Calculated properties

| Crystal | Space group | Functional | Result |
|---|---|---|---|
| orthorhombic La2YZnTe5 | Cmc2_1 | r²SCAN+rVV10 | N_5d(E_F) of La in states/(eV·La atom) 0.52; N_4f(E_F) of La in states/(eV·La atom) 0.18; N_4d(E_F) of Y in states/(eV·Y atom) 0.41; N_3d(E_F) of Zn in states/(eV·Zn atom) 0.002; N_5s(E_F) of Te in states/(eV·Te atom) 0.004; N_5p(E_F) of Te in states/(eV·Te atom) 0.036 |
| monoclinic Li2Cu3(SeO3)2(SeO4)2 | C2/c | r²SCAN+U | average Bader charge of Li 0.91 e; average Bader charge of Cu 1.29 e; average Bader charge of Se 2.53 e; average Bader charge of O -1.13 e |